Computed values

Calculations on the (001) surface of Co8Au (I4/mmm) (5.3 Å film) with EAM (force field) yield a surface energy of 1.92 J/m². Calculations on HfZrMo(100) (I4mm, tetragonal) (t_film = 5.0 Å) with r²SCAN yield a surface energy of 1.98 J/m². With BLYP, we obtain for K₂HgGeSe₄(100) (I4̄2m, tetragonal) (t_film = 4.0 Å) (remark: doubtful: it includes the strain energy of another functional's geometry) a surface energy of 0.17 J/m². With HSE, we obtain for the (010) surface of PtNi3Si4 (P21/m) (8.5 Å film) (remark: doubtful: it includes the strain energy of another functional's geometry) a surface energy of 1.83 J/m². Calculations on Ru₂PtCuAl₂(110) (P4/mmm, tetragonal) (t_film = 8.5 Å) with vdW-DF-cx (remark: doubtful: it includes the strain energy of another functional's geometry) yield a surface energy of 2.21 J/m². With r²SCAN, we obtain for Mg₃Y₃Cu₂Ga(101̄0) (P6̄2m, hexagonal) (t_film = 19.3 Å) a surface energy of 1.28 J/m². Calculations on the (110) surface of TiIrCoAl (P4mm) (10.6 Å film) with HSE (remark: doubtful: it includes the strain energy of another functional's geometry) yield a surface energy of 1.73 J/m². With HSE, we obtain for the (0001) surface of Ta3S4 (P63/m) (8.3 Å film) (remark: doubtful: it includes the strain energy of another functional's geometry) a surface energy of 1.20 J/m². Calculations on Sc₂Co₂Zn(100) (Immm, orthorhombic) (t_film = 7.9 Å) with GGA-PBEsol yield a surface energy of 1.83 J/m². Calculations on ScRhPtZn(110) (F4̄3m, cubic) (t_film = 4.4 Å) with PET-MAD-S 1.6 (machine-learned potential) yield a surface energy of 1.51 J/m². Calculations on the (010) surface of YAu6Al (C2/m) (6.5 Å film) with PET-OMAD-S (machine-learned potential) yield a surface energy of 1.15 J/m². Calculations on PtNi₈(101) (I4/mmm, tetragonal) (t_film = 12.8 Å) with r²SCAN yield a surface energy of 2.37 J/m². Calculations on the (110) surface of ZrAu (P4/nmm) (12.4 Å film) with r2SCAN+SOC (remark: doubtful: it includes the strain energy of another functional's geometry) yield a surface energy of 1.52 J/m². With HSE, we obtain for the (010) surface of La8CuSn2 (P-1) (6.4 Å film) (remark: doubtful: it includes the strain energy of another functional's geometry) a surface energy of 0.82 J/m². With r²SCAN, we obtain for In₆Ga₂Bi(110) (C2/m, monoclinic) (t_film = 8.5 Å) (remark: doubtful: it includes the strain energy of another functional's geometry) a surface energy of 0.30 J/m². With optB88-vdW, we obtain for BaGaAl(100) (P4/nmm, tetragonal) (t_film = 11.1 Å) (remark: doubtful: it includes the strain energy of another functional's geometry) a surface energy of 0.74 J/m². Calculations on the (101) surface of Zr4AgZn (P4/mmm) (9.4 Å film) with r2SCAN+SOC yield a surface energy of 1.90 J/m². Calculations on the (001) surface of BaTiS4 (C2/c) (11.1 Å film) with HSE12 (remark: doubtful: it includes the strain energy of another functional's geometry) yield a surface energy of 0.25 J/m². Calculations on the (10-10) surface of CoIn6Bi2 (P-62m) (6.9 Å film) with HSE (remark: doubtful: it includes the strain energy of another functional's geometry) yield a surface energy of 0.34 J/m². Calculations on Pb₂TaRuO₆(112̄0) (R3̄, rhombohedral) (t_film = 5.6 Å) with r²SCAN yield a surface energy of 0.79 J/m². Calculations on Ga₂SiS(110) (I4̄2d, tetragonal) (t_film = 11.7 Å) with BEEF-vdW (remark: doubtful: it includes the strain energy of another functional's geometry) yield a surface energy of 0.67 J/m². With SevenNet-l3i5 (machine-learned potential), we obtain for IrRhZnGa(110) (F4̄3m, cubic) (t_film = 8.5 Å) a surface energy of 1.57 J/m². With r2SCAN+rVV10, we obtain for LaCo₂P₂(100) (P4/nmm, tetragonal) (t_film = 8.0 Å) (remark: doubtful: it includes the strain energy of another functional's geometry) a surface energy of 1.57 J/m². Calculations on the (111) surface of Y6Al2O (Fm-3m) (21.8 Å film) with GGA-PBEsol yield a surface energy of 1.22 J/m².